First-principles data

1. LiGaS$_{2}$ (lithium thiogallate) (I-42d): DFT-PBEsol incompressibility 47 GPa